TiZn2O4 (P4322), gallium substituting for titanium, sublattice concentration 1/4 | DFT (PBEsol) (remark: doubtful) | net spin magnetisation per cell 0.112 μB | maximum spin magnetic moment on a single atom 0.026 μB
paratellurite (TeO2), bismuth substituting for tellurium, sublattice concentration 1/8 | LDA+U (remark: doubtful) | net spin magnetisation per cell 0.001 μB | maximum spin magnetic moment on a single atom 0.000 μB
SnHgBaS4 (Ama2), niobium substituting for tin, sublattice concentration 1/4 | DFT (PBEsol) (remark: doubtful: the moment doesn't fit the electron count, so bands are partly filled on this k-mesh) | net spin magnetisation per cell 0.646 μB | maximum spin magnetic moment on a single atom 0.226 μB
SnSr2O4 (Cmce), indium substituting for tin, sublattice concentration 1/4 | WC | net spin magnetisation per cell 0.999 μB | maximum spin magnetic moment on a single atom 0.174 μB
Ba3SeO6 (R-3), cesium substituting for barium (6-fold site), sublattice concentration 1/9 | mBEEF | net spin magnetisation per cell 1 μB | maximum spin magnetic moment on a single atom 0.087 μB
Al2GaP2As (I-4m2), lead substituting for aluminum, Pb doping level: 10% | MGGAC | net spin magnetisation per cell 0.993 μB | maximum spin magnetic moment on a single atom 0.129 μB
TlRbC2O6 (R-3), neutral hydrogen in an interstitial position, 30-site supercell | N12 | net spin magnetisation per cell 0.998 μB | maximum spin magnetic moment on a single atom 0.298 μB
PbNaCsF6 (P312), neutral fluorine monovacancy, 27-site supercell | r2SCAN meta-GGA | net spin magnetisation per cell 1 μB | maximum spin magnetic moment on a single atom 0.164 μB
CrSc2H6 (Fm-3m), vanadium substituting for chromium, sublattice concentration 1/4 | MS0 | net spin magnetisation per cell 1 μB | maximum spin magnetic moment on a single atom 0.931 μB
L12 Pt3Cr (Pm-3m), bismuth substituting for platinum, sublattice concentration 1/24 | HSE06 hybrid DFT (remark: doubtful) | net spin magnetisation per cell 30.04 μB
In2ScYN4 (P2/m), neutral indium monovacancy (site 1 of 2), 32-site supercell | DFT (PBEsol) (remark: doubtful: the moment doesn't fit the electron count, so bands are partly filled on this k-mesh) | net spin magnetisation per cell 2.353 μB | maximum spin magnetic moment on a single atom 0.303 μB
AlYLa2O6 (R-3), calcium substituting for yttrium, sublattice concentration 1/4 | AM05 (remark: doubtful) | net spin magnetisation per cell 0.009 μB | maximum spin magnetic moment on a single atom 0.001 μB
Co2FeAl (Fm-3m), Pt substituting for Co, 1 in 16 | HISS | net spin magnetisation per cell 43.94 μB | maximum spin magnetic moment on a single atom 3.308 μB
spinel Rh2CdO4, neutral rhodium monovacancy, 28-site supercell | DFT (PBEsol) (remark: doubtful: the moment doesn't fit the electron count, so bands are partly filled on this k-mesh) | net spin magnetisation per cell 0.792 μB | maximum spin magnetic moment on a single atom 0.136 μB
Cs4Cl3Br (Pm-3m), neutral cesium monovacancy (next to 2 Br and 4 Cl), 32-site supercell | r2SCAN+rVV10 (remark: doubtful) | net spin magnetisation per cell 1 μB
cubic perovskite MnCsCl3, neutral chlorine on the manganese site, 30-site supercell | DFT (PBEsol) | net spin magnetisation per cell 2 μB | maximum spin magnetic moment on a single atom 4.232 μB
CuFeK2C6N6 (P-1), neutral nitrogen monovacancy (site 3 of 3), 32-site supercell | DD-RSH-CAM | net spin magnetisation per cell 1 μB | maximum spin magnetic moment on a single atom 0.874 μB
Ba2SrCl6 (P-62m), Se substituting for Cl (12-fold site), 1 in 36 | DFT (PBEsol) | net spin magnetisation per cell 1 μB | maximum spin magnetic moment on a single atom 0.667 μB
TaTlF6 (R-3), lead substituting for thallium, sublattice concentration 1/4 | DFT (PBEsol) | net spin magnetisation per cell 1 μB | maximum spin magnetic moment on a single atom 0.210 μB
CrCsI3 (Pbcn), tellurium substituting for iodine (site 1 of 2), sublattice concentration 1/24 | BLYP | net spin magnetisation per cell 31 μB | maximum spin magnetic moment on a single atom 3.671 μB
MnK2Cl6 (Fm-3m), fluorine substituting for chlorine, sublattice concentration 1/24 | DFT (PBEsol) | net spin magnetisation per cell 12 μB
M-type TaLuO4, chromium substituting for lutetium, sublattice concentration 1/4 | r2SCAN+rVV10 | net spin magnetisation per cell 3 μB | maximum spin magnetic moment on a single atom 2.574 μB
rhombohedral TaBiBa2O6, gadolinium substituting for barium, sublattice concentration 1/8 | DFT (PBEsol) | net spin magnetisation per cell 6 μB | maximum spin magnetic moment on a single atom 6.802 μB
wurtzite GaP (P63mc), Ti substituting for Ga, 1 in 18 | BLYP | net spin magnetisation per cell 1 μB | maximum spin magnetic moment on a single atom 0.771 μB
GaCoMo (I4mm), neutral molybdenum on the gallium site, 27-site supercell | optPBE-vdW (remark: doubtful) | net spin magnetisation per cell 3.903 μB
TlLiNa2Cl6 (R3), neutral sodium monovacancy (site 1 of 2), 40-site supercell | DFT (PBEsol) | net spin magnetisation per cell 1 μB
AlVLa3S7 (P63), neutral aluminum on the lanthanum site, 24-site supercell | DFT-LDA (remark: not the ground state; doubtful: the moment doesn't fit the electron count, so bands are partly filled on this k-mesh) | net spin magnetisation per cell 4.972 μB | maximum spin magnetic moment on a single atom 2.358 μB
AlPSe3 (C2/m), neutral selenium monovacancy (next to 2 Al and 1 P), 30-site supercell | PBEsol+D3 (remark: doubtful: the moment doesn't fit the electron count, so bands are partly filled on this k-mesh) | net spin magnetisation per cell 1.001 μB | maximum spin magnetic moment on a single atom 0.641 μB
VTa2O6 (P42/mnm), tin substituting for vanadium, sublattice concentration 1/4 | r2SCAN meta-GGA (remark: not the ground state) | net spin magnetisation per cell 9 μB | maximum spin magnetic moment on a single atom 2.245 μB
CrRbCl3 (C2/c), neutral hydrogen in an interstitial position, 40-site supercell | DFT (PBEsol) (remark: not the ground state) | net spin magnetisation per cell 31 μB | maximum spin magnetic moment on a single atom 3.469 μB
2H-CuScO2, molybdenum substituting for scandium, sublattice concentration 1/8 | r2SCAN+rVV10 | net spin magnetisation per cell 3 μB | maximum spin magnetic moment on a single atom 1.911 μB
GaIn6NAs6 (P1), neutral arsenic on the indium site (site 3 of 6), 42-site supercell | TM (remark: doubtful) | net spin magnetisation per cell 0.222 μB | maximum spin magnetic moment on a single atom 0.033 μB